Calculated properties

With r2SCAN, we obtain for Hf4GaP [I422] an imaginary part of the interband dielectric function at 3 eV of 15 and an imaginary part of the interband dielectric function at 5 eV of 9.2. Calculations on tetragonal LaGaBi2 [P4/mmm] with r²SCAN+rVV10 yield an imaginary part of the interband dielectric function at 0.5 eV of 101, an imaginary part of the interband dielectric function at 0.75 eV of 68, an imaginary part of the interband dielectric function at 1 eV of 35, an imaginary part of the interband dielectric function at 1.25 eV of 26, an imaginary part of the interband dielectric function at 1.5 eV of 22 and an imaginary part of the interband dielectric function at 2 eV of 19. With r2SCAN, we obtain for Sc2HfPd [P4/mmm] an imaginary part of the interband dielectric function at 3 eV of 8.7 and an imaginary part of the interband dielectric function at 5 eV of 9.7. Calculations on tetragonal UPS [P4/nmm] with r2SCAN yield an imaginary part of the interband dielectric function at 0.5 eV of 26, an imaginary part of the interband dielectric function at 0.75 eV of 22, an imaginary part of the interband dielectric function at 1 eV of 26, an imaginary part of the interband dielectric function at 1.25 eV of 16, an imaginary part of the interband dielectric function at 1.5 eV of 12 and an imaginary part of the interband dielectric function at 2 eV of 7.2. Calculations on YZn2Sn [P4/mmm] with r2SCAN yield an imaginary part of the interband dielectric function at 0.5 eV of 20, an imaginary part of the interband dielectric function at 0.75 eV of 20, an imaginary part of the interband dielectric function at 1 eV of 26, an imaginary part of the interband dielectric function at 1.25 eV of 37, an imaginary part of the interband dielectric function at 1.5 eV of 38 and an imaginary part of the interband dielectric function at 2 eV of 31. Calculations on hexagonal Mg2Ni [P6_222] with r2SCAN yield an imaginary part of the interband dielectric function at 0.5 eV of 81, an imaginary part of the interband dielectric function at 0.75 eV of 34, an imaginary part of the interband dielectric function at 1 eV of 24, an imaginary part of the interband dielectric function at 1.25 eV of 18, an imaginary part of the interband dielectric function at 1.5 eV of 18 and an imaginary part of the interband dielectric function at 2 eV of 19. With r2SCAN, we obtain for tetragonal V2Co2Rh [P4/mbm] an imaginary part of the interband dielectric function at 0.5 eV of 75, an imaginary part of the interband dielectric function at 0.75 eV of 55, an imaginary part of the interband dielectric function at 1 eV of 46, an imaginary part of the interband dielectric function at 1.25 eV of 42, an imaginary part of the interband dielectric function at 1.5 eV of 41 and an imaginary part of the interband dielectric function at 2 eV of 46. With r²SCAN+rVV10, we obtain for trigonal Ba2LaSe3 [P-3m1] an imaginary part of the interband dielectric function at 0.5 eV of 20, an imaginary part of the interband dielectric function at 0.75 eV of 9.2, an imaginary part of the interband dielectric function at 1 eV of 2.5, an imaginary part of the interband dielectric function at 1.25 eV of 1.1, an imaginary part of the interband dielectric function at 1.5 eV of 1.7 and an imaginary part of the interband dielectric function at 2 eV of 1.2. Calculations on monoclinic LaPd3Ga9 [C2/m] with r2SCAN yield an imaginary part of the interband dielectric function at 0.5 eV of 122, an imaginary part of the interband dielectric function at 0.75 eV of 77, an imaginary part of the interband dielectric function at 1 eV of 56, an imaginary part of the interband dielectric function at 1.25 eV of 44, an imaginary part of the interband dielectric function at 1.5 eV of 39 and an imaginary part of the interband dielectric function at 2 eV of 28. Calculations on hexagonal PdPtAg2 [P6_3/mmc] with r2SCAN yield an imaginary part of the interband dielectric function at 0.5 eV of 34, an imaginary part of the interband dielectric function at 0.75 eV of 23, an imaginary part of the interband dielectric function at 1 eV of 25, an imaginary part of the interband dielectric function at 1.25 eV of 21, an imaginary part of the interband dielectric function at 1.5 eV of 19 and an imaginary part of the interband dielectric function at 2 eV of 14. Calculations on Ta3Nb3Sn2 [Pmm2] with r2SCAN yield an imaginary part of the interband dielectric function at 0.5 eV of 74, an imaginary part of the interband dielectric function at 0.75 eV of 45, an imaginary part of the interband dielectric function at 1 eV of 31, an imaginary part of the interband dielectric function at 1.25 eV of 31, an imaginary part of the interband dielectric function at 1.5 eV of 31 and an imaginary part of the interband dielectric function at 2 eV of 25. Calculations on cubic La3Pd4Al4 [I-43m] with r2SCAN yield an imaginary part of the interband dielectric function at 3 eV of 8.5 and an imaginary part of the interband dielectric function at 5 eV of 7.1. With r2SCAN, we obtain for rhombohedral LiPdF6 [R-3] an imaginary part of the interband dielectric function at 3 eV of 1.2 and an imaginary part of the interband dielectric function at 5 eV of 3.6. With r2SCAN, we obtain for tetragonal NiIr3 [P4/mmm] an imaginary part of the interband dielectric function at 3 eV of 17 and an imaginary part of the interband dielectric function at 5 eV of 5.5. Calculations on hexagonal Sc3MgC [P6_3/mmc] with r2SCAN yield an imaginary part of the interband dielectric function at 0.5 eV of 45, an imaginary part of the interband dielectric function at 0.75 eV of 41, an imaginary part of the interband dielectric function at 1 eV of 29, an imaginary part of the interband dielectric function at 1.25 eV of 17, an imaginary part of the interband dielectric function at 1.5 eV of 13 and an imaginary part of the interband dielectric function at 2 eV of 13. Calculations on orthorhombic Ca2Ru2Ga [Immm] with r2SCAN yield an imaginary part of the interband dielectric function at 3 eV of 11 and an imaginary part of the interband dielectric function at 5 eV of 4.0.